Calculated properties

scalar-relativistic ωB97M-V predicts that a two-atom system of uncharged Mn and Sn in free space (lowest-energy state found, classical scattering from the repulsive branch, as a function of c.m. collision energy) (remark: not checked against measurements) has a σ_m at 100 eV of 4.54 Å², a σ_m at 300 eV of 2.77 Å², a σ_m at 1000 eV of 1.45 Å² and a σ_m at 3000 eV of 0.769 Å².